DFT results

Crystal & Space group & Functional & m$_{e}$* [m₀] \\
\hline
monoclinic AcGaSe$_{3}$ & #12 & r2SCAN+rVV10 & 0.57 \\